Computed values

crystal, case, theory, remark, ground-state intrinsic atomic orbital (IAO) charge on the hafnium atom [e]
(001)-oriented monoclinic HfO2 on amorphous SiO2, Hf atom (bonded to 6 O at 2.07 to 2.33 Å; 2.0 Å from the defect's centre; 1.4 Å into the monoclinic HfO2 from the interface) at an O vacancy (charge 0; 1.5 Å into the monoclinic HfO2 from the interface) in a stack, HSE, one small model of the interface, 1.37
orthorhombic Hf0.5Zr0.5O2(100) on amorphous SiO2, Hf atom (bonded to 7 O at 1.94 to 2.53 Å and 1 H at 2.01 Å; bonded to the added H; 1.5 Å into the orthorhombic Hf0.5Zr0.5O2 from the interface) at interstitial H (charge -1; 3.4 Å into the orthorhombic Hf0.5Zr0.5O2 from the interface) in a stack, HSE, one small model of the interface; the alloy is an ordered stand-in, 1.45
amorphous Al2O3 with an amorphous HfO2 overlayer, Hf atom (bonded to 7 O at 2.04 to 2.61 Å; 3.4 Å into the amorphous HfO2 from the interface) in a stack, HSE, one small model of the interface, 1.53